{"formula": "an O vacancy in amorphous InGaZnO4 of low density (5.24 g/cm³)", "case": "168-atom sample no. 1", "xc": "HISS", "remark": "a learned potential made the glass; not checked against measurements", "trap depth below E_C of the (+2/0) level, with the energetically preferred site taken for each charge [eV]": 0.55}